r2SCAN meta-GGA run on Nb2Ge3 (I4/mmm, No. 139) finished: V/N = 16.4 A^3/atom